Simulation summary

β-Si$_{3}$N$_{4}$(0001) surface with 6.0 NH$_{2}$/nm² and 6.0 NH/nm², one impact of a neutral 50 eV Ar atom, incident along the normal, on a line that passes 1.55 Å from H 0.1 Å above the top and 0.40 Å from H 0.8 Å below the top, slab at 0 K
functional: r2SCAN molecular dynamics
remark: one trajectory, not a mean
final KE of the retained atoms (t = 283 fs): 9.46 eV
ΔE$_{pot}$ at end of run (283 fs): 11.72 eV
energy extracted by the damping forces emulating the rest of the solid over the whole 283 fs run: 24.01 eV

amorphous SiO$_{2}$ with 4.1 Si-CH$_{3}$ per nm², one impact of a neutral 25 eV Ar atom, incident along the normal, on a line that passes 0.98 Å from H 1.2 Å above the top and 1.54 Å from H 1.4 Å above the top, slab at 0 K
functional: r2SCAN molecular dynamics
remark: the total energy wasn't well conserved; one trajectory, not a mean; a learned potential made the glass
final KE of the retained atoms (t = 575 fs): 5.34 eV
ΔE$_{pot}$ at end of run (575 fs): 4.74 eV
energy extracted by the damping forces emulating the rest of the solid over the whole 575 fs run: 15.84 eV

hydroxylated m-HfO$_{2}$ ($\bar{1}$11) bearing 2.3 on-top OH/nm² and 2.3 bridge-bonded OH/nm², one impact of a neutral 25 eV Ar atom, incident along the normal, aimed at a point 0.1 Å from the highest Hf atom, on a line that passes 1.78 Å from O 0.7 Å below the top and 0.10 Å from Hf 1.7 Å below the top, slab at 0 K
functional: r2SCAN molecular dynamics
remark: the total energy wasn't well conserved; one trajectory, not a mean
final KE of the retained atoms (t = 541 fs): 4.88 eV
ΔE$_{pot}$ at end of run (541 fs): 4.24 eV
energy extracted by the damping forces emulating the rest of the solid over the whole 541 fs run: 6.27 eV

bare Si(100)-p(2×2) surface with asymmetric dimers, one impact of a neutral 25 eV H atom, impacting along the normal, in-plane distances 1.79 Å from the uppermost Si and 0.84 Å from an Si 1.4 Å below the top, at 0 K
functional: r2SCAN molecular dynamics
remark: the pseudopotentials make the closest collision's repulsion too low; one trajectory, not a mean
final KE of the retained atoms (t = 62 fs): 5.32 eV
ΔE$_{pot}$ at end of run (62 fs): 4.65 eV
energy extracted by the damping forces emulating the rest of the solid over the whole 62 fs run: 0.05 eV

monolayer of MoS2, one impact of a neutral 25 eV Ne atom, incident along the normal, on a line that passes 1.44 Å from S at the top and 1.89 Å from S at the top, slab at 0 K
functional: r2SCAN molecular dynamics
remark: one trajectory, not a mean
final KE of the retained atoms (t = 433 fs): 10.15 eV
ΔE$_{pot}$ at end of run (433 fs): 9.73 eV
energy extracted by the damping forces emulating the rest of the solid over the whole 433 fs run: 2.09 eV

Mo(110) with 0.5 ML O in threefold hollows, (2×1), one impact of a neutral 50 eV Ar atom, incident at 75° from the normal, on a line that passes 1.74 Å from O 1.1 Å above the top and 1.92 Å from O 1.1 Å above the top, slab at 0 K
functional: r2SCAN molecular dynamics
remark: one trajectory, not a mean
final KE of the retained atoms (t = 226 fs): 4.22 eV
ΔE$_{pot}$ at end of run (226 fs): 4.43 eV
energy extracted by the damping forces emulating the rest of the solid over the whole 226 fs run: 2.61 eV

(100)-oriented Si$_{0.5}$Ge$_{0.5}$ (2×1 surface reconstruction, termination of 1 Cl/dimer atom), one impact of a neutral 25 eV Kr atom, normal incidence, aim point 0.1 Å from the highest-lying Si, line–atom distances 0.64 Å (Cl, 1.9 Å above top) and 0.10 Å (Si, at top), 0 K slab
functional: r2SCAN molecular dynamics
remark: one trajectory, not a mean
final KE of the retained atoms (t = 546 fs): 4.98 eV
ΔE$_{pot}$ at end of run (546 fs): 11.05 eV
energy extracted by the damping forces emulating the rest of the solid over the whole 546 fs run: 7.85 eV